First-principles data

Q: What does PBEsol on HSE06 geometries give for F on O's site next to a vacancy of O in hexagonal La2O3 (space group P-3m1) (charge -1, spin 1, on the O site with 6 La at a mean 2.73 Å and the O site with 4 La at a mean 2.39 Å, about Cs symmetry, nucleus: La with 5 O at 2.31 to 2.84 Å and 1 F at 2.95 Å, 3.81 Å from the atom with the most spin, mean of 2 alike)?
A: The spin-up minus spin-down electron count in the atom's Voronoi cell is 0.159 electrons.

Q: What does PBEsol on HSE06 geometries give for Hf on Si's site next to N on O's site in alpha-quartz SiO2 (space group P3221) (charge +2, spin 1/2, about C1 symmetry)?
A: The spin population summed over all Hf atoms is 0.01 electrons, the spin population summed over all N atoms is 0.55 electrons, the spin population summed over all O atoms is 0.42 electrons and the spin population summed over all Si atoms is 0.02 electrons.

Q: What does HSE06 ΔSCF on r²SCAN+rVV10 geometries give for a surface Ge atom (bonded to 3 Ge, and to C of the adsorbate; 0.4 Å below the adsorbate-free surface's top heavy atom; one of 2 alike) beside the adsorbed product of the step AlMe2* → AlMe* + Me* (earlier: AlMe3 monomer dissociates at its bond to Me) on adsorbate-free Ge(100) with buckled Ge-Ge dimers in a p(2×2) arrangement (coverage 0.78 per nm²) (remark: its lab check passed, but had no case like this; a 3p hole stands in for the 3d one; the product may have lower forms)?
A: The BE(Ge 3d5/2) relative to E_vac of the surface prior to adsorption (single-line experimental calibration) is 33.84 eV and the Ge 3d5/2 relative binding energy (substrate line set to zero) is 0.02 eV.

Task: estimate the r²SCAN+rVV10 result for the band of the torsion of OH bonded to Si (mixed with the motion of the slab's own bonds; 2 modes per cell) at the reacting site before the step O-H* + MoO2Cl2 → O-MoO2Cl* + HCl on (0001) face of 4H-SiC with each surface silicon capped by a single OH group (1.0 nm² cell) (remark: an idealized termination; less sure, as it couples to atoms that were held).
Answer: harmonic freq. (intensity-weighted avg.) 613 cm⁻¹

Q: What does ωB97X-D3(BJ) give for the gas-phase reaction of Ga(CH₃)₃ with (CH₃)₃CNH₂ to form Ga((CH₃)₃CNH)(CH₃)₂ by proton transfer and CH₄ elimination?
A: The ΔrS(298 K, 1 bar) is -39.4 J/(mol K) and the ZPE correction to ΔH_rxn is -0.4 kJ mol⁻¹.

Q: What does PBEsol give for the band of the symmetric stretch of H bonded to two B (the lower in wavenumber of 2 such; one mode per cell) at the reacting site after the step Si-H* + B2H6 → Si-B2H5* + H2 on H/Si(100)-(2×1) at 1 ML coverage (one H on each dimerized Si) (1.2 nm² cell) (remark: the product may have lower forms)?
A: The ω_harm is 1996 cm⁻¹.

Q: What does r²SCAN with half a core hole give for an O atom (neighbours Zn at 1.89 Å (which has 3 O), Zn at 2.07 Å (4 O), In at 2.29 Å (6 O), In at 2.32 Å (5 O); 2.3 Å from the defect) at an O vacancy (charge 0; the missing O was bonded to 5 Zn; nearest metals Zn at 1.7 Å, Zn at 1.8 Å, Zn at 2.0 Å, Zn at 2.1 Å and Zn at 2.5 Å) in amorphous In-Zn-O with In:Zn = 1:2 (1 eV broadening, energy scale calibrated to ZnO's measured peak) (remark: such values missed their lab check; a learned potential made the glass; it may ionize in a larger cell)?
A: The O K-edge absorption onset at a cross section of 0.25 Mb is 531.23 eV, the intensity-weighted mean energy of the O K-edge absorption (528–548 eV) is 538.30 eV, the location of the 1st of 3 maxima in the O K-edge absorption cross-section is 533.5 eV, the O K-edge absorption peak energy (2nd of 3 peaks) is 538.2 eV and the position of the 3rd of 3 oxygen K-edge X-ray absorption peaks is 544.7 eV.

Q: What does ωB97M-V/SMD//B3LYP-D4 with no outer waters give for the solution-phase exchange [Ge(OH)₅]⁻ + C₉H₇NO ⇄ [Ge(C₉H₆NO)(OH)₄]⁻ + H₂O (solvent: water) (ligand, in any protonation state: 8-hydroxyquinolinate) (remark: not checked against measurements, and ωB97M-V/SMD's mean absolute error on binding constants is 9.3 log units)?
A: The common logarithm of the reaction equilibrium constant at 25 °C is 2.7 and the standard-state reaction Gibbs free energy (25 °C) is -15.5 kJ mol⁻¹.